DFT results

According to r2SCAN+D4, chlorine-site sulfur (site 2 of 2) in rubidium chloride RbCl (R3m) (1 in every 14 substituted) has a M_tot per cell of 1 μB and a maximum spin magnetic moment on a single atom of 0.862 μB.
At the HSE level, Ge substituting for Co in Mn2CoAl (F-43m) (1 in 8) (remark: doubtful: the run may have ended in a false, metastable or unconverged electronic or spin state) shows a M_tot per cell of 69 μB and a maximum spin magnetic moment on a single atom of 3.953 μB.
According to GGA-PBEsol, iron-site cobalt in potassium sodium iron oxide K₃NaFe₂O₈ (P3̄m1) (1 in every 6 substituted) has a M_tot per cell of 11 μB and a maximum spin magnetic moment on a single atom of 1.223 μB.
According to LAK, a neutral niobium vacancy (site 2 of 2) in yttrium lutetium niobium oxide YLuNb₂O₈ (P2) (periodic cell with 24 atoms) has a M_tot per cell of 5 μB and a maximum spin magnetic moment on a single atom of 0.981 μB.
According to r2SCAN+D3(BJ)-ATM, strontium-site potassium (8-fold site) in strontium iridium oxide Sr₃IrO₆ (P2₁/c) (1 in every 12 substituted) (remark: not the ground state) has a M_tot per cell of 11 μB and a maximum spin magnetic moment on a single atom of 1.306 μB.
According to GGA-PBEsol, a neutral Co vacancy in MnCoPt6 (P4/mmm) (32-atom cell) (remark: not the ground state; doubtful) has a M_tot per cell of 25.52 μB.
According to SCAN, magnesium-site manganese in rocksalt MgSe (Fm3̄m) (1 in every 27 substituted) has a M_tot per cell of 5 μB and a maximum spin magnetic moment on a single atom of 4.446 μB.
According to DFT-LDA, oxygen-site phosphorus (3-fold site) in BiMg₂AsO₆ (Cmcm) (8.33% P doping) (remark: doubtful: the k-mesh, or the interpolation on it, may be too coarse) has a M_tot per cell of 0.500 μB and a maximum spin magnetic moment on a single atom of 0.395 μB.
According to SCAN+rVV10, a neutral manganese-on-chlorine antisite defect in MnN₄H₈Cl₂ (C2/m) (periodic cell with 30 atoms) has a M_tot per cell of 14 μB and a maximum spin magnetic moment on a single atom of 4.519 μB.
At the HSE level, a neutral interstitial boron atom in chromium tin selenide CrSn₄Se₈ (R3̄m) (periodic cell with 26 atoms) shows a M_tot per cell of 6.62 μB and a maximum spin magnetic moment on a single atom of 3.339 μB.
At the vdW-DF2 level, Ni substituting for In in wurtzite InP (P63mc) (1 in 18) (remark: doubtful: the moment doesn't fit the electron count, so bands are partly filled on this k-mesh) shows a M_tot per cell of 1.5 μB and a maximum spin magnetic moment on a single atom of 0.703 μB.
At the vdW-DF-cx level, indium-site iron in lanthanum indium oxide La₃InO₆ (Cmc2₁) (1 in every 4 substituted) shows a M_tot per cell of 5 μB and a maximum spin magnetic moment on a single atom of 3.842 μB.